Crystal; Case; Method; Remark; Mean static electronic polarizability ⟨α⟩ [Å³]
gaseous ZnMeI; name: iodo(methyl)zinc; ωB97M-V without VV10//ωB97X-D3(BJ); not checked against measurements; 11.2
gaseous PO2; name: phosphorus dioxide; ωB97M-V without VV10//ωB97X-D3(BJ); not checked against measurements; 4.28